Simulation summary

Q: What does LDA give for orthorhombic Ir2Nb (No. 63) (remark: doubtful: it includes the strain energy of another functional's geometry)?
A: The formation energy is -0.5 eV per atom.